compound	method	remark	result
isolated Ru adatom on Ti(0001) under 1.5% biaxial tensile strain	DFT-PBEsol	-	dTS(ad–Ti), shortest, lowest-barrier hop 2.24 Å; vertical distance above the clean surface's outermost atom at the saddle of the minimum-barrier hop 1.56 Å; magnitude of the Hirshfeld atomic spin population N↑ − N↓ of the adatom at the easiest hop's saddle point 0.00 μ_B
Ag adatom on bare TiN(111), Ti-terminated	rev-vdW-DF2	the program warned about an electronic state	dTS(ad–Ti), shortest, lowest-barrier hop 2.66 Å; vertical distance above the clean surface's outermost atom at the saddle of the minimum-barrier hop 2.16 Å; q_Bader(TS), lowest-barrier hop -0.60 e; magnitude of the Hirshfeld atomic spin population N↑ − N↓ of the adatom at the easiest hop's saddle point 0.07 μ_B